Computed values

[DFT (PBEsol)] Ti3SiO (Cmcm): minimum optical phonon frequency ω_min at the Γ point (imaginary modes negative) = 171.3 cm⁻¹
[PET-OMAD-S (machine-learned potential)] Hf2In2C (R-3m): minimum optical phonon frequency ω_min at the Γ point (imaginary modes negative) = 52.13 cm⁻¹
[HISS] GaAg2Ca3 (P4/mmm, tetragonal): minimum optical phonon frequency ω_min at the Γ point (imaginary modes negative) = 60.62 cm⁻¹
[DFT (r2SCAN)] alpha-NbO2 (I41/a): minimum optical phonon frequency ω_min at the Γ point (imaginary modes negative) = 72.18 cm⁻¹
[DFT (PBEsol)] GaYCO (R-3m, rhombohedral): minimum optical phonon frequency ω_min at the Γ point (imaginary modes negative) = 88.36 cm⁻¹, direction-averaged optical dielectric constant = 8.473, zero-frequency electronic refractive index (directional average) = 2.911
[rigid-ion Morse (force field)] tetragonal TiCaO3, under uniaxial strain of +1.5% in the [110] direction, other dimensions fixed: minimum optical phonon frequency ω_min at the Γ point (imaginary modes negative) = -96.44 cm⁻¹
[DFT (r2SCAN)] OsU2C2 (I4/mmm, tetragonal), +3.6% isotropic strain within the (001) plane (remark: doubtful): minimum optical phonon frequency ω_min at the Γ point (imaginary modes negative) = 78.42 cm⁻¹
[PET-OMat-S (machine-learned potential)] GaIn2B2N5 (R3m, rhombohedral): minimum optical phonon frequency ω_min at the Γ point (imaginary modes negative) = -41.46 cm⁻¹
[SevenNet-l3i5 (machine-learned potential)] TiCdCu2SeS3 (P1, triclinic): minimum optical phonon frequency ω_min at the Γ point (imaginary modes negative) = 48.36 cm⁻¹
[hybrid DFT (HSE06)] Al3RuHf2 (P63/mmc, hexagonal): minimum optical phonon frequency ω_min at the Γ point (imaginary modes negative) = 71.62 cm⁻¹
[MACE-MPA-0 (machine-learned potential)] Co8TaW2Ti (P3m1, trigonal): minimum optical phonon frequency ω_min at the Γ point (imaginary modes negative) = 65.34 cm⁻¹
[MACE-MPA-0 (machine-learned potential)] ZnCd2Mg2O5 (Cm, monoclinic): minimum optical phonon frequency ω_min at the Γ point (imaginary modes negative) = 61.82 cm⁻¹
[DFT (r2SCAN)] Ni3PtFe2V2 (I4mm, tetragonal): minimum optical phonon frequency ω_min at the Γ point (imaginary modes negative) = 115.3 cm⁻¹
[PET-OMat-S (machine-learned potential)] TiWBa2O6 (Fm-3m, cubic): minimum optical phonon frequency ω_min at the Γ point (imaginary modes negative) = 116.9 cm⁻¹
[PET-OMat-S (machine-learned potential)] Ta2SnSe4 (C2/m, monoclinic): minimum optical phonon frequency ω_min at the Γ point (imaginary modes negative) = 49.41 cm⁻¹
[DFT (LDA)] Rh3Pu (Pm-3m, cubic): minimum optical phonon frequency ω_min at the Γ point (imaginary modes negative) = 99.57 cm⁻¹
[SevenNet-l3i5 (machine-learned potential)] CoRu2Nb (Pmm2, orthorhombic): minimum optical phonon frequency ω_min at the Γ point (imaginary modes negative) = 54.08 cm⁻¹
[MACE-MPA-0 (machine-learned potential)] InFe2Zr2 (P4/mbm, tetragonal): minimum optical phonon frequency ω_min at the Γ point (imaginary modes negative) = 88.08 cm⁻¹
[DFT (PBEsol)] SnInTa4C2 (P-6m2, hexagonal): minimum optical phonon frequency ω_min at the Γ point (imaginary modes negative) = 53.57 cm⁻¹
[MACE-MPA-0+D3(BJ) (machine-learned potential)] Ga4SnTe7 (Pc, monoclinic): minimum optical phonon frequency ω_min at the Γ point (imaginary modes negative) = 12.98 cm⁻¹
[PET-MAD-S 1.6 (machine-learned potential)] HfAuCu4 (F-43m): minimum optical phonon frequency ω_min at the Γ point (imaginary modes negative) = 107.6 cm⁻¹
[DFT (r2SCAN)] ordered PbS0.5Se0.5, sheet: minimum optical phonon frequency ω_min at the Γ point (imaginary modes negative) = 33.25 cm⁻¹
[PET-OMat-S (machine-learned potential)] WTe2F (R-3m, rhombohedral): minimum optical phonon frequency ω_min at the Γ point (imaginary modes negative) = -117.2 cm⁻¹
[DFT (PBEsol)] AuLiH2 (R-3m, rhombohedral): minimum optical phonon frequency ω_min at the Γ point (imaginary modes negative) = 239.7 cm⁻¹
[HSE06+D3(BJ)] C8H8N2O2 (C2/c, monoclinic), under 3 GPa: minimum optical phonon frequency ω_min at the Γ point (imaginary modes negative) = 88.42 cm⁻¹
[PET-OMat-S (machine-learned potential)] SnSi7C3Ge5 (R3m, rhombohedral): minimum optical phonon frequency ω_min at the Γ point (imaginary modes negative) = 41.46 cm⁻¹
[DFT (PBEsol)] CdPbSe2 (I-42d, tetragonal): minimum optical phonon frequency ω_min at the Γ point (imaginary modes negative) = 26.24 cm⁻¹, direction-averaged optical dielectric constant = 7.872, zero-frequency electronic refractive index (directional average) = 2.806
[DFT (PBEsol)] W2RhNi8 (C2/m): minimum optical phonon frequency ω_min at the Γ point (imaginary modes negative) = 120.8 cm⁻¹
[DFT (PBEsol)] InCuPdZr (F-43m, cubic): minimum optical phonon frequency ω_min at the Γ point (imaginary modes negative) = 111.1 cm⁻¹
[PET-OMAD-S (machine-learned potential)] Zn7STe6 (R-3m, rhombohedral): minimum optical phonon frequency ω_min at the Γ point (imaginary modes negative) = -96.01 cm⁻¹
[PET-OMat-S (machine-learned potential)] CuNi2Au4Co (P4mm, tetragonal): minimum optical phonon frequency ω_min at the Γ point (imaginary modes negative) = 48.66 cm⁻¹
[SevenNet-0 (machine-learned potential)] ordered Hf0.5Ti0.5Ir3 (Fm-3m, cubic): minimum optical phonon frequency ω_min at the Γ point (imaginary modes negative) = 53.99 cm⁻¹